Computed values

amorphous-phase InGaZnO$_4$, O atom (bonded to 1 In, 1 Ga and 1 Zn; to 1 In, 1 Ga and 2 Zn without the defect; 2.39 Å from the defect) at an O vacancy (charge +2; the missing O was bonded to 3 In and 1 Ga; nearest metals In at 2.2 Å, Ga at 2.2 Å, In at 2.4 Å, In at 2.9 Å and Zn at 3.5 Å); r2SCAN meta-GGA (remark: such values missed their lab check; a learned potential made the glass); ¹⁷O C_Q 5.22 MHz; quadrupolar asymmetry parameter η$_Q$ 0.58